First-principles data

Nb6WPd (I4/mmm) | DFT (PBEsol) | DOS within ~0.4 eV of EF 0.840 states/eV per atom
ScRu3Sn2 (P-3m1), neutral Sc-on-Sn antisite (site 1 of 3), 36-atom cell, from the pure elements | hybrid DFT (HSE06) (remark: doubtful: it includes the strain energy of another functional's geometry) | formation enthalpy 0.2 eV
VSe2, two-dimensional (2D) nanosheet | DFT (PBEsol) | DOS within ~0.4 eV of EF 0.447 states/eV per atom | spin polarization ratio near the Fermi energy 1.87 % | largest atomic spin magnetic moment 0.865 μ_B
InAlSe3 (R3m), two-dimensional (2D) nanosheet, layer number N = 1 | DFT (LDA) (remark: doubtful) | valence band maximum below the vacuum level 6.2 eV
Ir5Rh3 (P4/mmm), Ag substituting for Rh (site 2 of 2), 8.33% Ag | DFT (PBEsol) | DOS within ~0.4 eV of EF 1.091 states/eV per atom
LiCrSe2 (R-3m), (11-20) surface, 14.6 Å film | r²SCAN+rVV10 | E_surf 1.0 J/m^2
(1 0 0) ordered Ca3Ga0.5Al0.5 surface (I4/mmm), 5.2-Å-thick slab | DFT (r2SCAN) | average nearest-neighbor distance 3.246 Å | slab thickness between the outermost nuclei 2.763 Å | minimum atomic pair distance r_min 3.038 Å
Y2CoAg (P4/mmm) | DFT (LDA) | DOS within ~0.4 eV of EF 0.841 states/eV per atom | largest atomic spin magnetic moment 0.000 μ_B